Calculated properties

We ran r²SCAN on r²SCAN+rVV10 geometries on a surface Ru atom (bonded to H and 9 Ru; level with the adsorbate-free surface's top heavy atom; one of 2 alike) beside the adsorbed product of the step BH3 → BH2* + H* on clean Ru(0001) (surface concentration Γ = 0.99 nm⁻²) (remark: the product may have lower forms) and found that its Bader charge of Ru (ground state) is 0.01 e and its Bader charge of Ru (with the core hole, counting its charge) is -0.27 e.